{"compound": "LiMgPdHg(110) surface", "space_group": "F-43m, #216", "system": "d_slab = 9.2 Å", "method": "DFT-PBEsol", "remark": "doubtful: it includes the strain energy of another functional's geometry", "surface formation energy [J m⁻²]": 1.0}
{"compound": "titanium monosulfide(11-20) surface", "space_group": "P-6m2, #187", "system": "d_slab = 6.4 Å", "method": "DFT (LDA)", "remark": "doubtful: it includes the strain energy of another functional's geometry", "surface formation energy [J m⁻²]": 2.1}
{"compound": "CuAu-type NaBi(110) surface", "system": "d_slab = 9.6 Å", "method": "r2SCAN+rVV10", "remark": "doubtful: it includes the strain energy of another functional's geometry", "surface formation energy [J m⁻²]": 0.4}
{"compound": "Co3Al4", "space_group": "Cm", "system": "(010) surface, 6.8 Å film", "method": "DFT-PBEsol", "surface formation energy [J m⁻²]": 2.4}
{"compound": "ordered Hf0.5Zr0.5O2(001) surface", "space_group": "P2_1, #4", "system": "d_slab = 5.2 Å", "method": "PET-OMAD-S (machine-learned potential)", "surface formation energy [J m⁻²]": 2.2}
{"compound": "WSiGe(010) surface", "space_group": "Pmmn, #59", "system": "d_slab = 16.1 Å", "method": "MACE-MPA-0 (machine-learned potential)", "surface formation energy [J m⁻²]": 1.7}
{"compound": "NbCo6Ge6(10-11) surface", "space_group": "P6/mmm, #191", "system": "d_slab = 11.2 Å", "method": "DFT-r2SCAN", "remark": "doubtful: it includes the strain energy of another functional's geometry", "surface formation energy [J m⁻²]": 1.7}
{"compound": "iron arsenic sulfide(010) surface", "space_group": "P2_1/c, #14", "system": "d_slab = 14.0 Å", "method": "DFT (LDA)", "remark": "doubtful: it includes the strain energy of another functional's geometry", "surface formation energy [J m⁻²]": 1.7}
{"compound": "Zr2CSn MAX phase", "space_group": "P63/mmc", "system": "(11-20) surface, 5.1 Å film", "method": "PET-MAD-S 1.6 (machine-learned potential)", "surface formation energy [J m⁻²]": 2.0}
{"compound": "β-silicon nitride(0001) surface", "system": "d_slab = 7.3 Å", "method": "PBE+D3(BJ)", "remark": "doubtful: it includes the strain energy of another functional's geometry", "surface formation energy [J m⁻²]": 3.2, "experiment": "Si3N4 (phase not stated): mean surface energy 1.8 J/m² (clean powder)"}
{"compound": "Fe3Ni(010) surface", "space_group": "Cmmm, #65", "system": "d_slab = 7.8 Å", "method": "EAM (force field)", "surface formation energy [J m⁻²]": 1.6}
{"compound": "Ir4ZnAlB4(110) surface", "space_group": "C2/m, #12", "system": "d_slab = 8.5 Å", "method": "DFT-PBEsol", "surface formation energy [J m⁻²]": 2.7}